First-principles data

Crystal	Space group	Theory	Hydrogenic donor binding energy [meV]	Donor Bohr radius [Å]	Static relative permittivity ε_r screening a point charge
Na2BiSbSe4	P2/m	r2SCAN+rVV10	1.2	103.4	65.9
CaMg4Se5	I4/m	r²SCAN	17.7	21.3	18.8